Calculated properties

Task: estimate the HSE06 on r²SCAN geometries result for a Zn atom (bonded to 3 O; to 4 O without the defect; 2.49 Å from the defect) at an O vacancy (charge +2; the missing O was bonded to 1 Ga and 3 Zn; nearest metals Zn at 2.5 Å, Zn at 2.7 Å, Zn at 2.8 Å, Zn at 2.9 Å and Ga at 3.0 Å) in gallium zinc oxide (amorphous, 1 Ga per 2 Zn) (remark: such values missed their lab check; a learned potential made the glass; includes a lasting rearrangement of the glass).
Answer: ⁶⁷Zn quadrupolar coupling constant C_Q 59.4 MHz

Q: What does HSE06 on r²SCAN geometries give for a Zn atom (bonded to 4 O; 3.16 Å from the defect) at an O vacancy (charge +2; the missing O was bonded to 2 In and 2 Zn; nearest metals Zn at 2.3 Å, Zn at 2.3 Å, In at 2.7 Å, In at 3.0 Å and Zn at 3.0 Å) in indium zinc oxide (amorphous, 1 In per 2 Zn) (remark: such values missed their lab check; a learned potential made the glass)?
A: The ⁶⁷Zn quadrupolar coupling constant C_Q is 21.0 MHz.